K4AuI2Cl (Cmmm) by DFT (r2SCAN) -> E − E(P-1 ordering) 7.282 meV per atom
SrCaAg2O4 (No. 15) by PBEsol+D3(BJ) (remark: doubtful: it includes the strain energy of another functional's geometry) -> E − E(P-1 ordering) 1.463 meV per atom